Computed values

Q: What does r²SCAN give for C₄Cr₅N(053) [Amm2] (no spin)?
A: The specific surface energy is 3.77 J m-2.

Task: estimate the r2SCAN+rVV10 result for tetragonal magnesium difluoride.
Answer: elastic shear modulus 55 GPa and Young's modulus 141 GPa
In experiments on MgF2 (P42/mnm), the shear modulus is 53.9 GPa and the Young's modulus is 114.37 GPa (polycrystal, hot-pressed).

Q: What does r2SCANh give for Na2AgAuS2 [C2/m]?
A: The theoretical Eg is 2.53 eV.

Q: What does r2SCAN+rVV10 give for Cl₂K₂PbTe [I4/mmm]?
A: The ΔEf is -1.59 eV per atom.

Q: What does r2SCAN+rVV10 give for Cl₈S₃SeSn₂Zn₄ [Pm]?
A: The calculated density is 3.65 g cm⁻³, the energy relative to the most stable decomposition products is 22 meV per atom and the atomisation energy per atom is 3.10 eV per atom.

Q: What does r²SCAN give for CrNdS₃ [P2₁/c]?
A: The ΔEf is -1.64 eV per atom.

Q: What does r²SCAN give for Ir₄OsPtSb₆Ta₃Y₃(101̄2) [P6̄2m]?
A: The work function Φ is 3.77 eV.

Q: What does Boltzmann equation in r2SCAN+rVV10 give for MgCdSb2 [P21/c] (temperature: 300)?
A: The directionally averaged lattice thermal conductivity κL at 300 K from the r2SCAN phonon BTE is 1.63 W/m-K, the minimum principal component of κph(300 K) from the BTE at the r²SCAN level is 1.50 W/m-K, the κL anisotropy (max/min) at 300 K from the r²SCAN phonon BTE is 1.19, the mean relative phonon linewidth at 300 K (BTE, r2SCAN) is 3.29 % and the off-diagonal fraction κOD/κL at 300 K (BTE, r2SCAN) is 7.53 %.